Computed values

| formula | space group | functional | static powder d_eff [pm/V] | maximum co-polarised NLO coefficient d in the static limit [pm/V] |
|---|---|---|---|---|
| Rb2Mo3O9(SeO3) | R3m | r2SCAN, static, by perturbation theory | 12.19 | 16.17 |
| Rb2Mo3O9(TeO3) | R3, No. 146 | r2SCAN, static, by perturbation theory | 14.61 | 25.32 |
| BiAuP2S6 | R3, No. 146 | r2SCAN, static, by perturbation theory | 21.53 | 30.73 |
| MgGe2F6 | Pmn21, No. 31 | r2SCAN, static, by perturbation theory | 0.48 | 1.06 |
| NaMoSbO4F2 | P-421m, No. 113 | r2SCAN, static, by perturbation theory | 4.44 | 6.06 |
| Rb2W3O9(TeO3) | P31c | r2SCAN, static, by perturbation theory | 6.87 | 9.30 |
| defect chalcopyrite HgAl2Te4 | - | r2SCAN, static, by perturbation theory | 64.58 | 88.23 |
| Ta(AsO3)(TeO3) | P21, No. 4 | r2SCAN, static, by perturbation theory | 3.93 | 6.62 |
| Cd2(BF4)As | I-42d, No. 122 | r2SCAN, static, by perturbation theory | 5.68 | 7.76 |
| NbO2I | Ama2 | r2SCAN, static, by perturbation theory | 11.36 | 27.07 |
| Cd3Si2As2Te4 | I-42d, No. 122 | r2SCAN, static, by perturbation theory | 88.92 | 121.48 |
| AgHgAsF6 | P312, No. 149 | r2SCAN, static, by perturbation theory | 23.80 | 34.49 |
| GaSiAsSe | R3m | r2SCAN, static, by perturbation theory | 22.54 | 30.97 |
| Na4Zn3V3O12Cl | P-43n, No. 218 | r2SCAN, static, by perturbation theory | 2.17 | 2.96 |
| CH2B3N3 | Pmm2, No. 25 | r2SCAN, static, by perturbation theory | 7.21 | 10.50 |
| CaGeP2S6 | P1, No. 1 | r2SCAN, static, by perturbation theory | 13.26 | 30.92 |